Calculated properties

We ran ωB97M-V without VV10//ωB97X-D3(BJ) on gaseous B(CH2SiMe3)Cl2 (name: dichloro(trimethylsilylmethyl)borane) (remark: not checked against measurements) and found that its electronic contribution to the mean static polarizability is 17.3 Å^3.
We ran r²SCAN on Si diffusing by the vacancy mechanism in cubic TiN (No. 225) (substitutional on the Ti site, paired with a Ti vacancy, chemical potentials limited by the elemental phases or spontaneous vacancy formation, competing compounds neglected) (remark: this method missed its lab check; diffusion in real samples may be far faster) and found that its diffusion activation energy at the equilibrium vacancy concentration under Ti-rich conditions is 5.54 eV and its diffusion activation energy at the equilibrium vacancy concentration under N-rich conditions is 3.32 eV.
We ran HSE06 on a regular Si-Si bond with added H near the interface of Si4O5N2 on Si(001) (located in Si, interface 1 at a distance of 1.0 Å) (remark: one site in one model; the defect moves or rebonds away from this site) and found that its net spin moment of the cell at charge -1 is 0.00 Bohr magnetons, its shortest bond length of the H atom, to Si, charge state -1 is 1.488 Å and its IAO charge on the hydrogen atom (q = -1) is -0.12 e.
We ran HSE06 (partly with r2SCAN force constants) + T-matrix and Boltzmann transport on a Cl-on-As substitution (Cl_As) in c-BAs (neutral defect with 2 unpaired electrons, concentration 1 × 10²⁰ cm⁻³) (remark: the same calculation in r2SCAN missed its lab check; leaves out scattering by the defect's spin or reorientation; from a small supercell, whose images affect the defect strongly) and found that its average phonon-defect relaxation rate 1/τ at 1.5 THz, force-constant change only is 0.70 ns⁻¹, its average phonon-defect relaxation rate 1/τ at 2 THz, force-constant change only is 2.9 ns⁻¹, its average phonon-defect relaxation rate 1/τ at 3 THz, force-constant change only is 42 ns⁻¹, its average phonon-defect relaxation rate 1/τ at 4 THz, force-constant change only is 110 ns⁻¹, its average phonon-defect relaxation rate 1/τ at 6 THz, force-constant change only is 61 ns⁻¹ and its average phonon-defect relaxation rate 1/τ at 8 THz, force-constant change only is 69 ns⁻¹.
We ran optB88-vdW//rev-vdW-DF2 on the reaction Ti(N(CH3)2)4(g) + 3 [Al(CH3)2Cl]2(g) + 5/2 H2(g) → Al3Ti(s) + 3 Al(CH3)Cl2(g) + 4 CH3NCH2(g) + 9 CH4(g) (remark: this method missed its lab check, putting depositions too far uphill) and found that its ΔE_elec of reaction is 4.20 eV, its Gibbs free energy of reaction at 200 °C and 1 bar partial pressure of each gas is -1.92 eV, its Gibbs free energy of reaction at 300 °C and 1 bar partial pressure of each gas is -3.16 eV and its Gibbs free energy of reaction at 400 °C and 1 bar partial pressure of each gas is -4.37 eV.
We ran DD-PBE0 on HSE06 geometries on the Ag–H complex (Ag_Si–H_i) in Si (charge +1, spin 1/2, about C1 symmetry, nucleus: Si with 3 Si at 2.31 to 2.38 Å and 1 Ag at 2.40 Å, 4.16 Å from the atom with the most spin) and found that its spin density integrated over the atom's Voronoi cell is 0.086 electrons.
We ran r²SCAN on HfO2 in the polar orthorhombic Pca2_1 structure with Al replacing 3.12% and Gd replacing 3.12% of the cations, charge-balanced by vacancies on 1.56% of the O sites (σ = 0, one Hf30AlGdO63 SQS supercell, coherent polarization reversal with polar/spacer layer exchange) (remark: the same calculation in r2SCAN+rVV10 missed its lab check; another path to the same state is lower; real films switch at far lower fields) and found that its intrinsic switching field from the maximum slope of the energy path, forward is 17.3 MV/cm and its ideal coercive field from the steepest point of the switching energy profile, backward is 11.2 MV/cm.
When Ce on Ge's site in zinc-blende GeSi (F-43m) is calculated with r2SCAN with HSE06 band edges (remark: not checked against measurements), the highest stable charge state is 1 e and the lowest value of q among the stable charge states is -1 e.